First-principles data

Ga₂NP (P4̄m2, #115) by PET-MAD-S 1.6 (machine-learned potential) → formation energy -0.39 eV/atom